compound	symmetry	case	theory	cell volume per atom [Å³/atom]
Ba2ZrPdO6	Fm-3m	-	r2SCAN	13.7
La3InC	Pm-3m	-	OFR2	28.0
Al5 Ga1 N4 P2	P3m1, No. 156	external pressure of 4.5 GPa	rMS-RPBEl	13.1
InAlPAs	R3m	at 1 GPa	r2SCAN	23.9